At the r2SCAN+rVV10, for one domain at 0 K level, Gd3ScO6 in Cmc2_1, No. 36 shows a size of the longitudinal piezoelectric coefficient d along c of 0.1 pC/N.
At the r2SCAN, for one domain at 0 K level, Y9Al5S21 in R3, No. 146 shows a size of the longitudinal piezoelectric coefficient d along c of 11.2 pC/N.
According to r2SCAN+rVV10, for one domain at 0 K, MgS in F-43m, No. 216 has a size of the longitudinal piezoelectric coefficient d along c of 0.0 pC/N.
According to r2SCAN, for one domain at 0 K, BaZrSi3O9 in P-6c2 has a size of the longitudinal piezoelectric coefficient d along c of 0.0 pC/N.
According to r2SCAN+rVV10, for one domain at 0 K, Ca4MnS5 in I-4 has a size of the longitudinal piezoelectric coefficient d along c of 0.0 pC/N.
According to r2SCAN+rVV10, for one domain at 0 K, ordered MgTe0.75Se0.25 in P-4m2, No. 115 has a size of the longitudinal piezoelectric coefficient d along c of 0.0 pC/N.
At the r2SCAN, for one domain at 0 K level, Bi24Sb2O41 in P222, No. 16 shows a size of the longitudinal piezoelectric coefficient d along c of 0.0 pC/N.